Calculated properties

formula; case; functional; mean bond length from Si to the ligand's alcohol O [Å]; average Si–OH bond length [Å]; no. of H-bonds donated to outer H₂O; number of hydrogen bonds accepted from outer-sphere water molecules
[Si(C3H5O3)(OH)3] species in an aqueous medium; "tetrahedral, singlet, ligand bound by 1 alcohol O, protonated at carboxyl O; ligand, in any protonation state: L-lactate"; B3LYP-D4/C-PCM with 12 explicit outer waters; 1.640; 1.633; 3; 5